First-principles data

We ran r²SCAN on SrCu2Zn3 (Cmcm) and found that its absorption of a small sphere in water (400 to 700 nm) is 28 μm²/μm³ and its absorption of a small sphere in water (700 to 1350 nm) is 3.1 μm²/μm³.
When Na6CoF8 (Fm-3m) is calculated with r2SCAN+U, the formation energy is -2.85 eV per atom.
We ran r2SCAN+rVV10 on InPuSn2Cl8 (P-1) and found that its magnetic moment is 0.42 μB per atom.
We ran r2SCAN+rVV10 on CsYP2Se5S2 (C2) and found that its field gradient Vzz (P) is 2.57 ×10²¹ V/m², its field gradient's asymmetry (P) is 0.22, its field gradient Vzz (S) is 18.5 ×10²¹ V/m², its field gradient's asymmetry (S) is 0.12, its quadrupole coupling size (S) is 31.0 MHz and its highest NQR line (S) is 15.5 MHz.
We ran r2SCAN+rVV10 on AuBi (P63/mmc) and found that its interband ε2 (0.5 eV) is 28, its interband ε2 (0.75 eV) is 17, its interband ε2 (1 eV) is 14, its interband ε2 (1.25 eV) is 15, its interband ε2 (1.5 eV) is 9.5 and its interband ε2 (2 eV) is 9.4.
We ran r²SCAN on Na2HoBiS4 (P2/m) and found that its mean Bader basin volume (Na) is 9.5 Å³, its mean Bader basin volume (Ho) is 15.3 Å³, its mean Bader basin volume (Bi) is 21.3 Å³ and its mean Bader basin volume (S) is 32.4 Å³.
We ran r²SCAN on Ru6ZnAl5 (Immm) and found that its mean Bader basin volume (Ru) is 20.6 Å³, its mean Bader basin volume (Zn) is 10.4 Å³ and its mean Bader basin volume (Al) is 5.0 Å³.
We ran r²SCAN on Sc4Mg (I4/mmm) and found that its magnetisation is 0.26 T and its spin polarisation at Fermi level is 1 %.